| Compound | Symmetry | System | Functional | Remark | Result |
|---|---|---|---|---|---|
| amorphous In-Ga-Zn-O (In:Ga:Zn = 2:1:2) | - | O atom (bonded to 1 In and 2 Ga; to 2 In and 2 Ga without the defect; 3.16 Å from the defect) at an O vacancy (charge +2; the missing O was bonded to 1 In, 1 Ga and 1 Zn; nearest metals Ga at 1.9 Å, Zn at 2.0 Å, In at 2.6 Å, Ga at 3.3 Å and Ga at 3.3 Å) | r2SCAN | such values missed their lab check; a learned potential made the glass; includes a lasting rearrangement of the glass | ¹⁷O quadrupole coupling C_Q (eQV_zz/h) 5.24 MHz; EFG asymmetry parameter η 0.51 |
| 2H-MoSe2 (P63/mmc) with F on 1% of the Se sites (3.2×10²⁰ cm⁻³) | - | bulk layered crystal, periodic array of neutral dopants, at the undoped r2SCAN+rVV10 lattice, site symmetry m, no spin-orbit coupling | r2SCAN on r2SCAN+rVV10 geometries | not checked against measurements; another form is close in energy, and other methods may prefer it | conduction band velocity normalized to the undoped band's at the level one electron per dopant would reach (corrected for the dopant array's band folding) 0.96; Bloch character of the unfolded conduction band at the filling level for one electron per dopant atom 95 %; F contribution to the conduction band at the energy reached by filling it with one electron per dopant 0.4 %; host CB weight on the substitution site before doping (at EF for one electron per dopant) 0.2 % |
| Ru | P63/mmc | cleavage through a sheet of Zr on Ru sites in the (0001) plane, 3.95 Zr per nm² or 1 per 4 primitive cells of the plane, neutral cell, cut between atomic planes 2.13 Å apart, with Zr on the relaxed surface after cleaving | r2SCAN | - | workfunction (of the face with Zr) 4.38 eV |
| beta-silicon carbide | - | B–vacancy complex (B_Si–V_Si), 3C polytype, charge -1, spin 1, about Cs symmetry, nucleus: C with 3 Si at 1.84 Å, with the most spin | HSE06 | the ground state is unsure; may be spin-contaminated | smallest-magnitude principal value of the ¹³C hyperfine tensor 26.8 MHz; ¹³C hyperfine tensor eigenvalue with the second-largest absolute value 27.4 MHz; largest-magnitude principal component of the carbon-13 HFC tensor 116 MHz; core-polarization contribution to the ¹³C isotropic hyperfine coupling constant -34.0 MHz |
| Ge dangling bond with three Ge back-bonds in the near-interface region of Ge(001) covered by Al₂O₃ | - | 0.7 Å into the Ge from interface 1, the upper (001) face of Ge against Al2O3, total charge 0, reaction: Ge-H + H′2 → Ge-H′ + HH′ | RPBE | one path at one site in one model; an end point may not be fully relaxed; not checked against measurements | energy of the final state with respect to the neutral passivated site alone and a free H₂ molecule 0.45 eV |
| nitrided SiO₂ film on the polar 4H-SiC surfaces | - | Si atom (bonded to 3 O at 1.61 to 1.63 Å and 1 Si at 2.46 Å; 1.5 Å from the defect's centre; 3.6 Å into the amorphous SiO2 from the interface at the C face (000-1) of 4H-SiC) at an O vacancy (charge 0; 2.3 Å into the amorphous SiO2 from the interface at the C face (000-1) of 4H-SiC) in a stack | PBEsol ΔSCF on HSE06 geometries | atoms' shifts narrowly missed their lab check; one small model of the interface; the frozen core made Si's shifts 12% too large in test molecules | Si 2p binding energy shift with respect to the same atom without the defect -0.81 eV; initial-state contribution to the Si 2p core-level shift relative to the same atom without the defect -0.12 eV; final-state (screening) contribution to the Si 2p binding energy shift relative to the same atom in the defect-free structure -0.69 eV |
| reaction CoCp2* + O* → Co(cyclo[CCHCHCHCH])(Cp)* + OH* on Co(0001) | - | - | harmonic transition-state theory on rev-vdW-DF2 | this method missed its lab check on barriers; an adsorbate's ring lies on the surface, and has nearly left its metal | log10 of the reverse reaction rate per site in s⁻¹ at unit coverages and 300 °C -5.1 |
| amorphous In-Ga oxide (In:Ga = 1:5) | - | O atom (neighbours Ga at 1.85 Å (which has 4 O), Ga at 1.93 Å (5 O), Ga at 1.96 Å (5 O)), defect-free, quenched sample 1, 1 eV broadening, energy scale calibrated to ZnO's measured peak | r2SCAN with a full core hole | not checked against measurements; a learned potential made the glass | O K-edge XAS peak cross-section (1st of 3 peaks) 1.38 Mb; O K-edge XAS peak cross-section (peak 2 of 3) 0.70 Mb; photoabsorption cross-section σ at the 3rd of 3 O K-edge peaks 0.58 Mb |